Calculated properties

[r²SCAN] SnO2 in P42/mnm, rutile-type structure, in shear on (010) along [001], other stresses relaxed: distance between the Sn-O neighbours that the load stretches most (at 38.5% shear strain) = 2.216 Å, distance between the Sn-O neighbours that the load stretches most (at 42% shear strain) = 2.246 Å, distance between the Sn-O neighbours that the load stretches most (at 43.8% shear strain) = 2.261 Å, distance between the Sn-O neighbours that the load stretches most (at 45.5% shear strain) = 2.282 Å, distance between the Sn-O neighbours that the load stretches most (at 47.2% shear strain) = 2.310 Å, distance between the Sn-O neighbours that the load stretches most (at 49% shear strain) = 2.356 Å